DFT results

With RPBE, we obtain for Ir self-diffusion along the Σ9 (114)[1-10] symmetric tilt grain boundary in fcc Ir (remark: the same calculation in r2SCAN missed its lab check) an Em of the Ir vacancy along [1-10] of 0.96 eV, an Em of the Ir vacancy along [22-1] of 1.76 eV, an Ir self-interstitial migration energy along [1-10] of 0.50 eV and an Ir self-interstitial migration energy along [22-1] of 2.90 eV.
Calculations on Ir self-diffusion along the coherent interface of Ir(111) with Ru(0001) (heterointerface cell of 1:1 surface cells at 0°, Ru lattice strained to fit by 0.5% and 0.5%) with RPBE (remark: the same calculation in r2SCAN missed its lab check; an idealized interface) yield an Em of the Ir vacancy along [-101] of 2.43 eV and an Em of the Ir vacancy along [1-21] of 2.43 eV.